We ran LDA on Ba3La [Pm-3m] (remark: doubtful) and found that its density of states within about 0.2 eV of the Fermi level is 1.506 states/eV per atom. We ran vdW-DF-C09 on TiSnTaSe6 [P3m1] (+2% biaxial strain in the (10-10) plane, other dimensions held) and found that its density of states within about 0.2 eV of the Fermi level is 0.339 states/eV per atom. We ran MS0 on Ca3PN3 [No. 123] (on the lattice of Ca3BN3) and found that its density of states within about 0.2 eV of the Fermi level is 0.393 states/eV per atom. We ran HSE on Ta6O [No. 12] (at 20 GPa) and found that its density of states within about 0.2 eV of the Fermi level is 0.387 states/eV per atom.